Simulation summary

When the reaction In-O + NH3 → In-NH2 + H-O of one molecule with one In-O bond in vitreous InGaZnO4 (lowest-lying among such bonds considered) is calculated with PBE0-D3(BJ) on r2SCAN+rVV10 geometries (remark: barely checked against measurements; a learned potential made the glass; probably about 0.2 eV too low, to judge by coupled cluster on molecules; the search is unsure in glasses with a metal), the barrier height ΔE‡ relative to the infinitely separated molecule and glass is 0.61 eV. We ran r2SCAN+rVV10 on the etch step (*O)3SiF + Cl(g) → (*O)2SiClF + *O• (Cl• breaking the Si-O back bond, from the Si side) on amorphous SiO2 with 4.1 F per nm² (at a site where one Si atom starts bonded to F at 1.56, O at 1.61, O at 1.62, O at 1.63 Å, 1.45 nm² cell) (remark: this method missed its lab check on barriers; one patch of a glass that a learned potential made; one site of one small amorphous model; semilocal DFT tends to lower or remove radicals' barriers; the surface is metastable, as it has a lower form; without the halogen atom's spin-orbit coupling) and found that its saddle-point energy relative to the separated reactants is 0.78 eV. When the reaction Si-C + H2S → Si-SH + H-C of one molecule with one Si-C bond in amorphous SiOCN with 11% H (modelled as Si40O40N18C10H14) (mean over 3 typical bonds) is calculated with PBE0-D3(BJ) on r2SCAN+rVV10 geometries (remark: barely checked against measurements; the glass is a bond-switching model; probably about 0.2 eV too low, to judge by coupled cluster on molecules; many such bonds gave no path), the barrier height ΔE‡ relative to the infinitely separated molecule and glass is 2.40 eV and the transition-state energy above the molecule's lowest state beside the bond is 2.66 eV. We ran RPBE//r2SCAN+rVV10 on the etch step (*N)SiF3 + HF(g) + HF(g) → *NH + HF(g) + SiF4(g) (HF breaking the last Si-N back bond, with a second HF as the proton's relay; once the site has reacted with 2 HF) on β-Si3N4(0001) with 6.0 × 10¹⁴ OH/cm² and 6.0 × 10¹⁴ NH/cm² (in-plane cell area of 1.50 nm²) (remark: r2SCAN+rVV10 missed its lab check on barriers; the surface is metastable, as it has a lower form) and found that its saddle-point energy relative to the separated-reactant asymptote is 1.24 eV. When the reaction Si-O + H2 → Si-H + H-O of one molecule with one Si-O bond in a-SiOₓ (x = 1.5, Si44O66 model) (for a representative 1.62 Å Si–O bond, attacked Si coordinated by 3 O and 1 Si, leaving O by 2 Si, Si–O–Si angle 148°) is calculated with r2SCAN on r2SCAN+rVV10 geometries (remark: barely checked against measurements; the glass is a bond-switching model; probably about 0.2 eV too low, to judge by coupled cluster on molecules), the barrier height ΔE‡ relative to the infinitely separated molecule and glass is 2.74 eV and the transition-state energy above the molecule's lowest state beside the bond is 2.69 eV. We ran PBE0-D3(BJ) on r2SCAN+rVV10 geometries on the reaction Si-Si + NH3 → Si-NH2 + H-Si of one molecule with one Si-Si bond in Si-rich hydrogenated amorphous silicon nitride (a-SiN:H, 13 at.% H, Si52N56H16 supercell) (one 2.37 Å Si–Si bond chosen for a low-energy product, attacked Si bonded to 3 N and 1 Si, leaving Si bonded to 3 N and 1 Si at 98°, 98° and 117° to the bond) (remark: barely checked against measurements; the glass is a bond-switching model; other bonds change too; probably about 0.2 eV too low, to judge by coupled cluster on molecules) and found that its barrier height ΔE‡ relative to the infinitely separated molecule and glass is 2.97 eV.